Calculated properties

The Ge_P defect (next to 3 Al and 1 In) in CuPt-ordered In0.5Al0.5P (1/14 substitution) was studied in DFT-PBEsol, where its lattice constant a equals 4.013 Å, its lattice constant c equals 19.79 Å, its mean distance from the doped site to its 4 nearest neighbours equals 2.495 Å and its change in volume per atom equals 0.893 %.
Within DFT-PBE, Mo substituting for Ti in α-Ti in P63/mmc (1 in 36) is found to have a lattice constant a of 2.930 Å, a lattice constant c of 4.661 Å, a mean distance from the doped site to its 12 nearest neighbours of 2.890 Å and a change in volume per atom of -0.365 %.
The Cu_Ru defect in marcasite-type ruthenium diantimonide in #58 (1-in-8 doping, with -2.4% equibiaxial strain parallel to (001)) was studied in DFT-PBE, where its lattice constant a equals 5.874 Å, its lattice constant b equals 6.581 Å, its lattice constant c equals 3.336 Å, its mean distance from the doped site to its 6 nearest neighbours equals 2.662 Å and its change in volume per atom equals 1.943 %.
Within rVV10, the S_Se defect in hexagonal WVSe2Te2 in #187 (1/8 substitution) is found to have a lattice constant a of 3.465 Å, a lattice constant c of 13.63 Å, a mean distance from the doped site to its 3 nearest neighbours of 2.471 Å and a change in volume per atom of -0.835 %.
The Al_Hg defect (site 3 of 5) in monoclinic CdHg5S6 in #6 (x_Al = 10%) was studied in DFT-PBE, where its lattice constant a equals 7.273 Å, its lattice constant b equals 4.228 Å, its lattice constant c equals 10.34 Å, its mean distance from the doped site to its 4 nearest neighbours equals 2.331 Å and its change in volume per atom equals -0.982 %.
Within DFT-PBEsol, the N_O defect (next to 1 I) in rhombohedral Rb2O6IBr in #160 (x_N = 4.17%) is found to have a lattice constant a of 6.256 Å, a lattice constant c of 15.96 Å, a mean distance from the doped site to its nearest neighbour of 1.909 Å and a change in volume per atom of 0.448 %.
cubic BaSrMgTeO6 in #216 was studied in DFT-PBEsol, where its lattice constant a equals 8.015 Å.
The P_Te defect (next to 1 Cd and 3 Mn) in monoclinic CdMnTe2 in #8 (1/16 substitution) was studied in DFT-PBEsol, where its lattice constant a equals 7.671 Å, its lattice constant b equals 4.423 Å, its lattice constant c equals 7.670 Å, its mean distance from the doped site to its 4 nearest neighbours equals 2.387 Å and its change in volume per atom equals -3.034 %.
A sheet of Hf2SnS3Se3 was studied in DFT-PBE, where its lattice constant a equals 3.736 Å, its lattice constant b equals 19.43 Å and its height between the outermost atoms equals 3.401 Å.
cubic MoMn2Si in #225 was studied in DFT-PBEsol, where its lattice constant a equals 5.735 Å.
The Mg_In defect in tetragonal CaIn2Si2 in #99 (x_Mg = 25%) was studied in DFT-r2SCAN, where its lattice constant a equals 4.310 Å, its lattice constant c equals 7.361 Å, its mean distance from the doped site to its 10 nearest neighbours equals 3.021 Å and its change in volume per atom equals -1.859 %.
Cd substituting for Li in LiZnSb in Pmmn (under +0.5% of biaxial strain in the (100) plane, 1 in 8) was studied in DFT-PBE, where its lattice constant a equals 4.386 Å, its lattice constant b equals 4.329 Å, its lattice constant c equals 6.815 Å, its mean distance from the doped site to its 9 nearest neighbours equals 3.164 Å and its change in volume per atom equals 2.035 %.
Within DFT-PBEsol, orthorhombic PtPdGeSi in #31 is found to have a lattice constant a of 3.574 Å, a lattice constant b of 5.684 Å, a lattice constant c of 6.045 Å, a density of 10.88 g/cm³, a mean distance to the nearest neighbour of 2.447 Å and a shortest distance between two atoms of 2.417 Å.
Within DFT (LDA), CrFeAl2 in P4/mmm is found to have a lattice constant a of 2.853 Å and a lattice constant c of 5.938 Å.
Within PBE+D3(BJ), the Bi_Te defect in trigonal In4TeSe2S in #156 (1/4 substitution) is found to have a lattice constant a of 4.034 Å, a lattice constant c of 17.12 Å, a mean distance from the doped site to its 3 nearest neighbours of 2.930 Å and a change in volume per atom of -0.609 %.
Within DFT-r2SCAN, the N_C defect (4-fold site) in tetragonal PbSi4C5 in #82 (x_N = 20%) is found to have a lattice constant a of 7.123 Å, a lattice constant c of 4.514 Å, a mean distance from the doped site to its 4 nearest neighbours of 1.949 Å and a change in volume per atom of -0.890 %.
Within DFT-PBE, the P_Ge defect (next to 4 Ge) in monoclinic ordered Ge0.4Si0.6 in #12 (1/12 substitution) is found to have a lattice constant a of 6.842 Å, a lattice constant b of 3.939 Å, a lattice constant c of 16.20 Å, a mean distance from the doped site to its 4 nearest neighbours of 2.417 Å and a change in volume per atom of -0.634 %.
Zn substituting for Co in CoNi3Si4 in R3 (1 in 4) was studied in DFT-PBEsol, where its lattice constant a equals 6.328 Å, its lattice constant c equals 7.761 Å, its mean distance from the doped site to its 7 nearest neighbours equals 2.516 Å and its change in volume per atom equals 2.560 %.
Within DFT-PBEsol, a two-dimensional (2D) nanosheet of VCr2SeSTe4 (remark: doubtful) is found to have a lattice constant a of 3.380 Å, a lattice constant b of 18.05 Å and a height between the outermost atoms of 3.781 Å.
Within PBE+D3(BJ), the Pb_Bi defect (6-fold site) in laitakarite (Bi4Se3) (1/16 substitution) is found to have a lattice constant a of 4.243 Å, a lattice constant c of 40.18 Å, a mean distance from the doped site to its 6 nearest neighbours of 3.049 Å and a change in volume per atom of 0.129 %.
Within DFT-PBE, the B_Si defect (site 1 of 2) in orthorhombic MgSiO3 (magnesium metasilicate) in #44 (1/6 substitution) is found to have a lattice constant a of 2.842 Å, a lattice constant b of 10.34 Å, a lattice constant c of 5.962 Å, a mean distance from the doped site to its 6 nearest neighbours of 1.834 Å and a change in volume per atom of -0.932 %.
The Zn_Fe defect in bcc elemental iron (x_Zn = 6.25%) was studied in DFT-r2SCAN, where its lattice constant a equals 2.868 Å, its mean distance from the doped site to its 8 nearest neighbours equals 2.503 Å and its change in volume per atom equals 0.774 %.
Within DFT-PBE, Pt (platinum) is found to have a lattice constant a of 3.969 Å. Experimentally, Pt (Fm-3m) has a = 3.92 Å (cubic).
Within DFT-PBEsol, tetragonal ordered PbS0.5Se0.5 in #99 is found to have a lattice constant a of 4.248 Å and a lattice constant c of 6.009 Å.
rhombohedral CuAl2S4 in #160 was studied in PBE+D3(BJ), where its lattice constant a equals 3.544 Å, its lattice constant c equals 35.46 Å, its density equals 3.173 g/cm³, its mean distance to the nearest neighbour equals 2.265 Å and its mean spacing of the layers equals 11.82 Å.
Within DFT-r2SCAN, the As_C defect (next to 4 Si) in tetragonal ordered Si0.5Ge0.5C in #115 (1/16 substitution) is found to have a lattice constant a of 3.208 Å, a lattice constant c of 9.035 Å, a mean distance from the doped site to its 4 nearest neighbours of 2.239 Å and a change in volume per atom of 4.626 %.
Ga2PAs in C2/m was studied in DFT-PBEsol, where its lattice constant a equals 13.18 Å, its lattice constant b equals 3.914 Å, its lattice constant c equals 6.781 Å, its density equals 4.727 g/cm³, its mean distance to the nearest neighbour equals 2.353 Å and its β of the conventional cell equals 99.87 °.
Within DFT-PBEsol, the Au_Pb defect in tetragonal PbSe (lead(II) selenide) in #139 (6.25% Au-doped, under +1% (001) epitaxial strain) is found to have a lattice constant a of 4.407 Å, a lattice constant c of 5.987 Å, a mean distance from the doped site to its 6 nearest neighbours of 2.967 Å and a change in volume per atom of -1.388 %.
Cd2HgS2Se in P3m1 was studied in DFT-PBE, where its lattice constant a equals 4.268 Å and its lattice constant c equals 10.45 Å.
The Cl_S defect in trigonal ordered Bi2Se0.5S0.5 in #164 (1/6 substitution) was studied in PBE+D3(BJ), where its lattice constant a equals 4.166 Å, its lattice constant c equals 23.73 Å, its mean distance from the doped site to its 3 nearest neighbours equals 3.006 Å and its change in volume per atom equals 1.764 %.
Within DFT-PBEsol, NiAs-type chromium(II) telluride is found to have a lattice constant a of 4.032 Å, a lattice constant c of 5.926 Å, a density of 7.149 g/cm³, a mean distance to the nearest neighbour of 2.759 Å and a shortest distance between two atoms of 2.759 Å. In the lab, it shows a = 3.981 Å.
The Sb_Pb defect in tetragonal BaPbTi2O6 in #107 (1/4 substitution) was studied in DFT-PBEsol, where its lattice constant a equals 5.569 Å, its lattice constant c equals 8.233 Å, its mean distance from the doped site to its 8 nearest neighbours equals 2.557 Å and its change in volume per atom equals 0.646 %.